## rhombohedral NiCu (space group R-3m, No. 166)
PBEsol results
volume: 10.8 Å³ per atom

## MgBeC (space group F-43m)
AFQMC results
volume: 9.9 Å³ per atom